Computed values

crystal & system & functional & remark & result \\
\hline
(21$\bar{3}$4) twin interface in Ru (hcp) & - & PBEsol & not checked against measurements & work of separation 5.24 J/m² \\
junction of two fcc Cu(111) electrodes with 7.5 O atoms per nm² between them & layers listed bottom to top, parallel close-packed rows, the two electrodes aligned & RPBE & the same calculation in r2SCAN missed its lab check; an idealized interface & work of separation (at the weakest cut) 0.67 J/m² \\
the (213) twin boundary in β-Sn & - & PBEsol & not checked against measurements; a lower structure may exist; may depend on the cell's size & work of separation 0.82 J/m² \\
the fcc Rh(111) / 14.2 O atoms per nm² / fcc Rh(111) junction & listed from the bottom up, close-packed rows parallel, the two leads twinned & PBEsol & the same calculation in r2SCAN missed its lab check; an idealized interface; a lower structure may exist & work of separation (at the weakest cut) 1.17 J/m² \\
Σ35 (513)[11-2] symmetric tilt grain boundary in fcc Ir & - & PBEsol & not checked against measurements & work of separation 5.14 J/m² \\
Σ13 (431)[-111] symmetric tilt grain boundary in rock-salt TiN & - & RPBE & not checked against measurements & work of separation 1.69 J/m² \\
the Σ33 (714)[11-2] symmetric tilt grain boundary in bcc W & - & RPBE & not checked against measurements & work of separation 4.34 J/m² \\
WC-type WC (20$\bar{2}$5) twin boundary & - & r2SCAN & not checked against measurements; a lower structure may exist; the work of separation may be too high; may not be converged & work of separation 6.54 J/m² \\
the Σ17 (530)[001] symmetric tilt grain boundary in bcc Nb & - & RPBE & not checked against measurements; may depend on the cell's size & work of separation 3.11 J/m² \\
the Σ37 (743)[-111] symmetric tilt grain boundary in diamond-cubic Si & - & HSE06 & not checked against measurements; may depend on the cell's size & work of separation 2.47 J/m² \\
the Σ13 (31-40) twin boundary in WC-type TaN & - & PBEsol & not checked against measurements; a lower structure may exist & work of separation 4.67 J/m² \\
CsCl-structured RuAl(110) on both sides of 7.9 H atoms per square nanometre & from bottom to top, no twist between close-packed directions & PBEsol & the same calculation in r2SCAN missed its lab check; an idealized interface & work of separation (at the weakest cut) 3.69 J/m² \\
Σ5 (11 7 0)/(13 1 0)[001] asymmetric tilt grain boundary in bcc Mo & - & r2SCAN & not checked against measurements & work of separation 4.71 J/m² \\
the Σ3 (441)/(225)[1-10] asymmetric tilt grain boundary in CsCl-type NiAl & - & r2SCAN & not checked against measurements; a lower structure may exist; the cut leaves faces that lie above the crystal's plain ones & work of separation 3.70 J/m² \\
Σ3 (112)[1-10] symmetric tilt grain boundary in bcc Ta & - & PBEsol & not checked against measurements & work of separation 5.66 J/m² \\
Σ43 (335)[1-10] symmetric tilt grain boundary in fcc Au & - & RPBE & not checked against measurements; a lower structure may exist; the work of separation may be too high; may not be converged & work of separation 0.92 J/m² \\
C11b WSi$_{2}$ (312) twin boundary & - & RPBE & not checked against measurements & work of separation 2.40 J/m² \\
C40-TaSi$_{2}$(0001)/Cl (6.7 nm⁻²)/C40-TaSi$_{2}$(0001) structure & from bottom to top, no twist between close-packed directions & RPBE & the same calculation in r2SCAN missed its lab check; an idealized interface; the parted faces rebuild & work of separation (at the weakest cut) 0.21 J/m² \\
(112) twin grain boundary of β-Ga$_{2}$O$_{3}$ & - & HSE06 & not checked against measurements & work of separation 1.44 J/m² \\
Σ3 asymmetric tilt GB in fcc Al, (33$\bar{1}$) plane of one grain facing (1 1 13) of the other, tilt axis [1$\bar{1}$0] & - & RPBE & not checked against measurements; a lower structure may exist; the cut leaves faces that lie above the crystal's plain ones & work of separation 1.53 J/m² \\
(130) TB in C54 TiSi$_{2}$ & in the a<b<c setting & r2SCAN & not checked against measurements & work of separation 3.02 J/m² \\
Σ = 13, (431)[$\bar{1}$11] symmetrical tilt boundary in f.c.c. Ag & - & PBEsol & not checked against measurements & work of separation 1.77 J/m² \\
Σ9 (114)[1-10] symmetric tilt grain boundary in rock-salt TiC & - & r2SCAN & not checked against measurements & work of separation 3.54 J/m² \\
Σ7 (111) twist grain boundary in rock-salt MgO & - & HSE06 & not checked against measurements & work of separation 3.88 J/m² \\